rhombohedral Al6WO12 (aluminum tungsten oxide) [R32], (11-20) surface plane by r2SCAN => surface energy per unit area 1.93 J/m^2
cubic Cs2Te (cesium telluride) [Fm-3m], (331) surface plane by r2SCAN+rVV10 => surface energy per unit area 0.21 J/m^2
cubic SiF4 [I-43m], (211) surface plane by r2SCAN => surface energy per unit area 0.06 J/m^2
monoclinic MnTc3O8 (manganese technetium oxide) [P2], (111) surface plane by r2SCAN => surface energy per unit area 1.31 J/m^2
rhombohedral Mg2FeOsO6 (magnesium iron osmium oxide) [R3], (01-15) surface plane by r2SCAN+U (remark: may be polar) => surface energy per unit area 1.54 J/m^2
monoclinic intermetallic MnGa [P21], (010) surface plane by r2SCAN => surface energy per unit area 1.08 J/m^2
rhombohedral MnAlO2 (manganese aluminum oxide) [R-3m], (0001) surface plane by r2SCAN => surface energy per unit area 1.63 J/m^2
monoclinic FeCoSi (iron cobalt silicide) [C2/m], (010) surface plane by r2SCAN => surface energy per unit area 2.09 J/m^2